Q: What does SevenNet-l3i5 (machine-learned potential) give for WNi₃ (P6₃/mmc, No. 194)?
A: The polycrystalline shear modulus in the Voigt-Reuss-Hill approximation is 64.02 GPa, the VRH-averaged elastic modulus E is 176.8 GPa, the energy relative to the I4/mmm phase is 21.62 meV atom⁻¹, the isotropic Poisson ratio (VRH) is 0.381, the vL (polycrystal) is 5.158 km/s and the polycrystalline shear wave velocity is 2.261 km/s.

Q: What does SevenNet-0 (machine-learned potential) give for PtPd2 (P-3m1) (+1% biaxial strain in the (0001) plane) (remark: without LO-TO splitting)?
A: The highest Γ-point phonon frequency is 156 cm⁻¹.